Computed values

Calculations on an H atom (of a hydroxyl; nearest O at 0.983 and 2.11 Å; its O has Ga at 2.00 Å (which has 4 O), Zn at 2.04 Å (4 O), Zn at 2.10 Å (4 O)) at interstitial H (charge +1; as a hydroxyl; nearest metals Ga at 2.4 Å, Zn at 2.4 Å, Zn at 2.6 Å, Zn at 2.9 Å and Zn at 3.2 Å) in amorphous InGaZnO4 (cooled at 270 K/ps) with LAK on r2SCAN geometries (remark: such values missed their lab check, which had only other elements; a learned potential made the glass) yield a nuclear quadrupole coupling constant C_Q of ²H of 0.244 MHz and an EFG asymmetry parameter η of 0.09.
With LAK on r2SCAN geometries, we obtain for an H atom (neighbours In at 1.72 Å (which has 4 O); nearest O at 2.57 and 2.69 Å; H at 2.10 Å) at an O vacancy holding two H (charge +2; as one H on metal and a hydroxyl; the missing O was bonded to 2 In and 2 Zn; nearest metals In at 2.0 Å, Zn at 2.5 Å, In at 2.8 Å, Zn at 3.1 Å and Zn at 3.5 Å) in a-InGaZnO (In:Ga:Zn = 1:1:2) (remark: such values missed their lab check, which had only other elements; a learned potential made the glass) a nuclear quadrupole coupling constant C_Q of ²H of 0.069 MHz and an EFG asymmetry parameter η of 0.02.
With r²SCAN, we obtain for an H atom (neighbours Ga at 1.68 Å (which has 3 O), Ga at 1.74 Å (3 O); nearest O at 2.75 and 2.79 Å) at an O vacancy holding two H (charge +2; as one H on metal and a hydroxyl; the missing O was bonded to 2 Ga and 1 Zn; nearest metals Ga at 1.9 Å, Ga at 2.0 Å, Zn at 2.9 Å, Ga at 3.3 Å and Ga at 3.3 Å) in a-InGaZnO (In:Ga:Zn = 1:3:2) (remark: such values missed their lab check, which had only other elements; a learned potential made the glass) a nuclear quadrupole coupling constant C_Q of ²H of 0.059 MHz and an EFG asymmetry parameter η of 0.61.
Calculations on an H atom (neighbours Ga at 1.55 Å (which has 3 O), In at 2.35 Å (5 O); nearest O at 2.57 and 2.70 Å) at an O vacancy holding one H (charge -1; as H on metal; the missing O was bonded to 2 In and 1 Ga; nearest metals Ga at 1.8 Å, In at 2.2 Å, In at 2.4 Å, Ga at 3.4 Å and Zn at 3.5 Å) in a-InGaZnO (In:Ga:Zn = 3:1:2) with LAK on r2SCAN geometries (remark: such values missed their lab check, which had only other elements; a learned potential made the glass; it may ionize in a larger cell; metals trap two of the electrons, and in HSE06 such forms are almost never as stable as charge +1) yield a nuclear quadrupole coupling constant C_Q of ²H of 0.091 MHz and an EFG asymmetry parameter η of 0.08.
Calculations on an H atom (neighbours Ga at 1.59 Å (which has 3 O), Zn at 2.05 Å (4 O); nearest O at 2.51 and 2.65 Å) at an O vacancy holding one H (charge +1; as H on metal; the missing O was bonded to 2 Ga and 2 Zn; nearest metals Ga at 1.8 Å, Ga at 2.3 Å, Zn at 2.3 Å, Zn at 2.5 Å and Zn at 3.2 Å) in a-InGaZnO (In:Ga:Zn = 1:3:6) with HSE06 on r2SCAN geometries (remark: such values missed their lab check, which had only other elements; a learned potential made the glass) yield a nuclear quadrupole coupling constant C_Q of ²H of 0.070 MHz and an EFG asymmetry parameter η of 0.23.